bare Mo(110), reaction MoCl5 → MoCl5* (between the inhibitors) at a full inhibitor layer of butylamine (bound by BuNH2 → C4H10N* + ½ H2; 5.9 per nm²), 1.54 nm² cell
functional: r2SCAN+rVV10
remark: not checked against measurements; the inhibitors move aside, over an unknown barrier
ΔE, separated reactants → adsorbed products: -3.71 eV

CoSi2 (Fm-3m), free-standing 4.91 nm thick (111) film, 48 atomic layers, both faces Si-terminated and cut 0.77 Å above the next Co layer, 300 K, current along [1-21]
functional: RPBE on rescaled r2SCAN geometries
remark: not checked against measurements
G_ball/W: 46.8 G₀/nm
ballistic conductance per unit area: 0.728 ×10¹⁵ S/m²
ballistic conductance per unit area relative to bulk: 0.913
conductivity relative to bulk at the same constant relaxation time: 0.762

wurtzite AlN co-doped with Ca (8.33% of cation sites) and Ti (8.33% of cation sites), (0001) film, biaxial strain ε = -1%, one quasi-random cation arrangement in an Al₄₀Ca₄Ti₄N₄₈ cell
functional: r2SCAN+rVV10
remark: this method missed its lab check
kt^2: 6.2 %

Al(111)-supported Mo3 cluster, lowest-energy structure found, unreacted with the surface
functional: RPBE
remark: the same calculation in r2SCAN+rVV10 missed its lab check; rests on an intact structure that is metastable against reacting with the surface
Eb = [n E_adatom/slab − E_cluster/slab − (n − 1) E_slab]/n: 1.22 eV
energy to remove one atom from the cluster as an isolated adatom: 1.86 eV
E_form per atom (vs. bulk metal): 1.78 eV
average binding energy per atom of the supported cluster, free-atom reference (positive = bound): 3.88 eV

O⁺ fragment ion production via e⁻ + SeOBr₂ → SeBr₂ + O⁺ + 2e⁻ in the gas phase
functional: r2SCAN-D4//ωB97X-D3(BJ)
remark: not checked against measurements
thermochemical onset at 0 K: 17.55 eV

cubic GaAs, oxygen interstitial defect, charge -2, atom: Ga with 1 O at 2.06 Å and 4 As at 2.45 to 2.70 Å, 2.1 Å from the defect
functional: PBEsol ΔSCF on r2SCAN geometries
remark: such values missed their lab check, which had only other elements; one k-point can split like atoms by about 0.3 eV
Ga 2p binding energy shift with respect to the pristine bulk: -0.73 eV

CuCl2(001), reaction Cu* + 2 Cl* + 2 CH3OH(g) → Cu vacancy + Cu(OCH3)2(g) + 2 HCl(g) at a top Cu atom (originally bonded to 4 Cl), 1.67 nm² cell
functional: rev-vdW-DF2//r2SCAN+rVV10
remark: r2SCAN+rVV10 missed its lab check on which materials etch; a lower magnetic state may exist; its electronic state is in doubt
overall energy of reaction per atom etched: 4.00 eV

WO(OH)⁺ + OH⁻ channel in the electron-impact ion-pair dissociation of gas-phase WO(OH)₂
functional: PBE0-D3(BJ)//ωB97X-D3(BJ)
remark: not checked against measurements
thermochemical onset at 0 K: 11.60 eV

amorphous Ga₂O₃ (a-Ga₂O₃), Ga atom (bonded to 5 O at 1.83 to 1.98 Å), defect-free, melt-quenched sample 1
functional: HSE06 on r2SCAN geometries
remark: such values missed their lab check; a learned potential made the glass; the sign means little, as η is near 1
⁷¹Ga C_Q: -17.5 MHz

amorphous oxide of In and Ga in the atomic ratio 1:1, O atom (bonded to 3 In and 1 Ga; 2.97 Å from the defect) at interstitial H (charge -1; as H on metal; nearest metals Ga at 1.6 Å, Ga at 2.0 Å, Ga at 2.8 Å, In at 3.2 Å and In at 3.2 Å)
functional: LAK on r2SCAN geometries
remark: such values missed their lab check; a learned potential made the glass; usually not the lowest form at this charge
electric quadrupole coupling constant C_Q of the O-17 nucleus: 2.49 MHz

amorphous SiO2 with 4.1 Si-CH3 per nm², C atom (in a molecule with no bond to the surface; bonded to 2 C and Si) of intact adsorbed SiPh(OMe)3, coverage 0.69 per nm²
functional: HSE06 ΔSCF on r2SCAN+rVV10 geometries
remark: not checked against measurements; one small patch, and a learned potential made the glass
core-level C 1s binding-energy shift (relative to C bonded to 2 C and Si in gaseous SiPh(OMe)3): -0.91 eV

peroxide O-O bond arising from self-trapping of holes (net charge +2) in the amorphous In₂O₃ network, localized within a few Å of a VBM O site, initial d(O–In) = 2.14, 2.21, 2.31, 2.31 Å
functional: DD-PBE0
remark: a learned potential made the glass; not checked against measurements, and a related check on crystals missed; a single hole may be bound too weakly; one site in one model
effective two-electron correlation energy (U_eff): -0.36 eV

H interstitial near the Si₄O₅N₂–Si(001) interface, bonded to 1 N (charge +1) or 1 Si (charge -1), 0.9 Å into Si from interface 1
functional: DFT-HSE06
remark: one site in one model; its depth differs with its charge; this method missed its lab check
ε(+1/-1) − E_VBM, Si: 1.05 eV
Ec − E(+1/-1), Si: 0.07 eV
(+1/-1) charge transition level above the a-Si₄O₅N₂ VBM: 3.55 eV
E_CBM(a-Si₄O₅N₂) − ε(+1/-1): 2.45 eV

In-Ga-Zn oxide (amorphous, 10:1:1 metal atomic ratio), In atom (bonded to 6 O; 2.53 Å from the defect) at interstitial H (charge -1; as a hydroxyl; nearest metals In at 2.4 Å, In at 2.5 Å, In at 2.5 Å, In at 2.6 Å and In at 3.1 Å)
functional: HSE06 on r2SCAN geometries
remark: such values missed their lab check, which had only other elements; a learned potential made the glass; it may ionize in a larger cell; metals trap two of the electrons, and in HSE06 such forms are almost never as stable as charge +1; includes a lasting rearrangement of the glass
¹¹⁵In NMR quadrupolar coupling parameter C_Q: -167 MHz

amorphous Al₂O₃ with 7.2 OH/nm², reaction O-[C4H12NSi]* + MoOCl4 → O-MoCl4(O[C4H12NSi])* at a full inhibitor layer of bis(dimethylamino)dimethylsilane (bound by SiMe2(NMe2)2 + H* → SiC4H12N* + C2H7N; 1.8 per nm²), surface cell area 1.11 nm², p = 10 Pa
functional: transition-state theory on r2SCAN+rVV10
remark: not checked against measurements; from a constrained structure, not a true saddle; one patch of a glass that a learned potential made; the slab has a lower form; with estimated vibrations
log10(ν / s⁻¹) of the reaction out of the adsorbed state at 400 °C: 12.3
log k (base 10, k in s⁻¹) for the surface reaction from the adsorbed state at 400 °C: 1.3

MoO2Cl2 adsorbed on bare InP(110), coverage 0.68 per nm², intact
functional: rev-vdW-DF2//r2SCAN+rVV10
remark: the same calculation in r2SCAN+rVV10 missed its lab check
ΔE_ads (negative means binding): -1.36 eV